Simulation summary

[r2SCAN+SOC] Mg₃Au₄Sn (space group Im3̄m), gallium replacing tin, 1 in 4: substitution energy = -0.58 eV
[DFT (LDA)] CoGa4Al (space group I4/mcm), Pb substituting for Al, 1 in 4 (remark: doubtful: it includes the strain energy of another functional's geometry): substitution energy = 1.56 eV
[DFT-PBEsol] Zn₄S₂SeTe (space group P4̄m2), arsenic replacing sulfur, 1 in 8: substitution energy = 1.99 eV
[DFT-PBEsol] A15 Cr, beryllium substitutional (12-fold site), 1 in 32: substitution energy = -0.02 eV
[DFT (r2SCAN)] LaPd₇ (space group Fm3̄m), cerium replacing lanthanum, 1 in 4: substitution energy = -0.72 eV
[DFT (r2SCAN)] CuPd₆AuSn₄ (space group P3̄m1), magnesium replacing gold, 1 in 4 (remark: doubtful): substitution energy = -1.10 eV
[hybrid DFT (HSE06)] Ba₃ZrRu₂O₉ (space group P6₃/mmc), chlorine replacing oxygen (next to 2 Ru), 1 in 18 (remark: doubtful: the cells may differ in a second way, such as a distortion that only some of them made, so their differences needn't come from the stated change): substitution energy = 1.03 eV
[DFT-PBEsol] BaIn₂As₂ (space group P2/m), germanium replacing arsenic (site 2 of 4), 1 in 16: substitution energy = 1.06 eV
[MACE-MPA-0 (machine-learned potential)] Au2Ag (space group I4/mmm), Cd substituting for Ag, 1 in 9: substitution energy = -0.31 eV
[DFT-PBEsol] V₃Mo₈ (space group C2/m), titanium replacing vanadium (site 2 of 2), 1 in 9: substitution energy = -0.17 eV
[MACE-MPA-0 (machine-learned potential)] Sc₃S₄ (space group Cmmm), lutetium replacing scandium (site 2 of 2), 1 in 12: substitution energy = -0.29 eV
[hybrid DFT (HSE06)] SrP3 (space group C2/m), Sn substituting for P (site 2 of 4), 1 in 24 (remark: doubtful): substitution energy = 1.08 eV